Calculated properties

Calculations on tetragonal CuPd₁₂Hf₃ (space group P4/mmm) with r²SCAN yield a N(EF) with SOC of 0.39 per eV per atom.